Cl on O's site in amorphous InGaZnO4 (cooled at 270 K/ps) / HSE06 (relaxed in HSE06) (remark: a learned potential made the glass; not checked against measurements; the sites that gave a value needn't be typical) / standard deviation over sites of the reaction energy of filling the O vacancy (from ½Cl2, charge 0 when empty and +1 when filled, Fermi level at the conduction band minimum) 0.52 eV / standard deviation over sites of the reaction energy of filling the O vacancy (from ½Cl2, charge +2 when empty and +1 when filled, Fermi level at the conduction band minimum) 1.00 eV
nitrogen-on-oxygen substitutional defect in amorphous indium-gallium-zinc oxide (In:Ga:Zn molar ratio of 1:1:2) / HISS (remark: a learned potential made the glass; not checked against measurements, and a related check on crystals missed) / standard deviation over sites of the reaction energy of filling the O vacancy (from ½N2, charge 0 when empty and -1 when filled, Fermi level at the conduction band minimum) 0.55 eV / standard deviation over sites of the reaction energy of filling the O vacancy (from ½N2, charge +2 when empty and -1 when filled, Fermi level at the conduction band minimum) 0.61 eV
nitrogen-on-oxygen substitutional defect in amorphous indium-gallium-zinc oxide (In:Ga:Zn molar ratio of 2:1:3) / HSE06 (relaxed in HSE06) (remark: a learned potential made the glass; not checked against measurements, and a related check on crystals missed; the sites that gave a value needn't be typical) / standard deviation over sites of the reaction energy of filling the O vacancy (from ½N2, charge 0 when empty and -1 when filled, Fermi level at the conduction band minimum) 0.45 eV / standard deviation over sites of the reaction energy of filling the O vacancy (from ½N2, charge +2 when empty and -1 when filled, Fermi level at the conduction band minimum) 0.69 eV
F dopant at the O site of amorphous In-Zn-O with cation ratio In:Zn = 1:2 / HISS (remark: a learned potential made the glass; not checked against measurements; the sites that gave a value needn't be typical) / standard deviation over sites of the reaction energy of filling the O vacancy (from ½F2, charge 0 when empty and +1 when filled, Fermi level at the conduction band minimum) 0.46 eV
F dopant at the O site of amorphous In-Zn-O with cation ratio In:Zn = 1:5 / r2SCAN meta-GGA (remark: a learned potential made the glass; not checked against measurements; the sites that gave a value needn't be typical) / standard deviation over sites of the reaction energy of filling the O vacancy (from ½F2, charge 0 when empty and +1 when filled, Fermi level at the conduction band minimum) 0.15 eV / standard deviation over sites of the reaction energy of filling the O vacancy (from ½F2, charge +2 when empty and +1 when filled, Fermi level at the conduction band minimum) 0.36 eV
Cl dopant at the O site of amorphous In-Zn-O with cation ratio In:Zn = 2:1 / r2SCAN meta-GGA (remark: a learned potential made the glass; not checked against measurements; the sites that gave a value needn't be typical) / standard deviation over sites of the reaction energy of filling the O vacancy (from ½Cl2, charge 0 when empty and +1 when filled, Fermi level at the conduction band minimum) 0.28 eV
chlorine-on-oxygen substitutional defect in amorphous indium-gallium-zinc oxide (In:Ga:Zn molar ratio of 2:1:1) / HISS (remark: a learned potential made the glass; not checked against measurements) / standard deviation over sites of the reaction energy of filling the O vacancy (from ½Cl2, charge 0 when empty and +1 when filled, Fermi level at the conduction band minimum) 0.51 eV / standard deviation over sites of the reaction energy of filling the O vacancy (from ½Cl2, charge +2 when empty and +1 when filled, Fermi level at the conduction band minimum) 0.74 eV
chlorine-on-oxygen substitutional defect in amorphous indium-gallium-zinc oxide (In:Ga:Zn molar ratio of 1:3:6) / HISS (remark: a learned potential made the glass; not checked against measurements) / standard deviation over sites of the reaction energy of filling the O vacancy (from ½Cl2, charge 0 when empty and +1 when filled, Fermi level at the conduction band minimum) 0.88 eV / standard deviation over sites of the reaction energy of filling the O vacancy (from ½Cl2, charge +2 when empty and +1 when filled, Fermi level at the conduction band minimum) 0.61 eV
chlorine-on-oxygen substitutional defect in amorphous indium-gallium-zinc oxide (In:Ga:Zn molar ratio of 2:1:2) / DD-PBE0 (remark: a learned potential made the glass; not checked against measurements) / standard deviation over sites of the reaction energy of filling the O vacancy (from ½Cl2, charge 0 when empty and +1 when filled, Fermi level at the conduction band minimum) 0.38 eV / standard deviation over sites of the reaction energy of filling the O vacancy (from ½Cl2, charge +2 when empty and +1 when filled, Fermi level at the conduction band minimum) 0.57 eV
chlorine-on-oxygen substitutional defect in amorphous indium-gallium-zinc oxide (In:Ga:Zn molar ratio of 3:1:1) / DD-PBE0 (remark: a learned potential made the glass; not checked against measurements) / standard deviation over sites of the reaction energy of filling the O vacancy (from ½Cl2, charge 0 when empty and +1 when filled, Fermi level at the conduction band minimum) 0.63 eV / standard deviation over sites of the reaction energy of filling the O vacancy (from ½Cl2, charge +2 when empty and +1 when filled, Fermi level at the conduction band minimum) 0.57 eV
fluorine-on-oxygen substitutional defect in amorphous indium-gallium-zinc oxide (In:Ga:Zn molar ratio of 4:1:1) / HSE06 (relaxed in HSE06) (remark: a learned potential made the glass; not checked against measurements; the sites that gave a value needn't be typical) / standard deviation over sites of the reaction energy of filling the O vacancy (from ½F2, charge 0 when empty and +1 when filled, Fermi level at the conduction band minimum) 0.15 eV / standard deviation over sites of the reaction energy of filling the O vacancy (from ½F2, charge +2 when empty and +1 when filled, Fermi level at the conduction band minimum) 0.31 eV
fluorine-on-oxygen substitutional defect in amorphous indium-gallium-zinc oxide (In:Ga:Zn molar ratio of 5:1:3) / r2SCAN meta-GGA (remark: a learned potential made the glass; not checked against measurements; the sites that gave a value needn't be typical) / standard deviation over sites of the reaction energy of filling the O vacancy (from ½F2, charge 0 when empty and +1 when filled, Fermi level at the conduction band minimum) 0.36 eV / standard deviation over sites of the reaction energy of filling the O vacancy (from ½F2, charge +2 when empty and +1 when filled, Fermi level at the conduction band minimum) 0.36 eV
chlorine substituting for oxygen in amorphous In2O3 / HSE06 hybrid DFT (remark: a learned potential made the glass; not checked against measurements; the sites that gave a value needn't be typical) / standard deviation over sites of the reaction energy of filling the O vacancy (from ½Cl2, charge 0 when empty and +1 when filled, Fermi level at the conduction band minimum) 0.32 eV / standard deviation over sites of the reaction energy of filling the O vacancy (from ½Cl2, charge +2 when empty and +1 when filled, Fermi level at the conduction band minimum) 0.26 eV
F dopant at the O site of amorphous In-Zn-O with cation ratio In:Zn = 1:1 / r2SCAN meta-GGA (remark: a learned potential made the glass; not checked against measurements; the sites that gave a value needn't be typical) / standard deviation over sites of the reaction energy of filling the O vacancy (from ½F2, charge 0 when empty and +1 when filled, Fermi level at the conduction band minimum) 0.36 eV
F dopant at the O site of amorphous In-Zn-O with cation ratio In:Zn = 1:3 / HSE06 hybrid DFT (remark: a learned potential made the glass; not checked against measurements; the sites that gave a value needn't be typical) / standard deviation over sites of the reaction energy of filling the O vacancy (from ½F2, charge 0 when empty and +1 when filled, Fermi level at the conduction band minimum) 0.36 eV / standard deviation over sites of the reaction energy of filling the O vacancy (from ½F2, charge +2 when empty and +1 when filled, Fermi level at the conduction band minimum) 0.42 eV
Cl dopant at the O site of amorphous In-Ga-O with cation ratio In:Ga = 3:1 / DD-PBE0 (remark: a learned potential made the glass; not checked against measurements) / standard deviation over sites of the reaction energy of filling the O vacancy (from ½Cl2, charge +2 when empty and +1 when filled, Fermi level at the conduction band minimum) 0.48 eV
nitrogen-on-oxygen substitutional defect in amorphous indium-gallium-zinc oxide (In:Ga:Zn molar ratio of 1:1:4) / r2SCAN meta-GGA (remark: a learned potential made the glass; not checked against measurements, and a related check on crystals missed; the sites that gave a value needn't be typical) / standard deviation over sites of the reaction energy of filling the O vacancy (from ½N2, charge 0 when empty and -1 when filled, Fermi level at the conduction band minimum) 0.54 eV / standard deviation over sites of the reaction energy of filling the O vacancy (from ½N2, charge +2 when empty and -1 when filled, Fermi level at the conduction band minimum) 0.50 eV
Cl dopant at the O site of amorphous In-Zn-O with cation ratio In:Zn = 5:1 / DD-PBE0 (remark: a learned potential made the glass; not checked against measurements; the sites that gave a value needn't be typical) / standard deviation over sites of the reaction energy of filling the O vacancy (from ½Cl2, charge +2 when empty and +1 when filled, Fermi level at the conduction band minimum) 0.40 eV / standard deviation over sites of the reaction energy of filling the O vacancy (from ½Cl2, charge 0 when empty and +1 when filled, Fermi level at the conduction band minimum) 0.80 eV
fluorine-on-oxygen substitutional defect in amorphous indium-gallium-zinc oxide (In:Ga:Zn molar ratio of 4:2:3) / r2SCAN meta-GGA (remark: a learned potential made the glass; not checked against measurements) / standard deviation over sites of the reaction energy of filling the O vacancy (from ½F2, charge 0 when empty and +1 when filled, Fermi level at the conduction band minimum) 0.27 eV
nitrogen-on-oxygen substitutional defect in amorphous indium-gallium-zinc oxide (In:Ga:Zn molar ratio of 10:1:1) / HSE06 hybrid DFT (remark: a learned potential made the glass; not checked against measurements, and a related check on crystals missed; the sites that gave a value needn't be typical) / standard deviation over sites of the reaction energy of filling the O vacancy (from ½N2, charge 0 when empty and -1 when filled, Fermi level at the conduction band minimum) 0.50 eV / standard deviation over sites of the reaction energy of filling the O vacancy (from ½N2, charge +2 when empty and -1 when filled, Fermi level at the conduction band minimum) 0.69 eV
N dopant at the O site of amorphous In-Ga-O with cation ratio In:Ga = 1:2 / HSE06 hybrid DFT (remark: a learned potential made the glass; not checked against measurements, and a related check on crystals missed) / standard deviation over sites of the reaction energy of filling the O vacancy (from ½N2, charge 0 when empty and -1 when filled, Fermi level at the conduction band minimum) 0.71 eV / standard deviation over sites of the reaction energy of filling the O vacancy (from ½N2, charge +2 when empty and -1 when filled, Fermi level at the conduction band minimum) 0.88 eV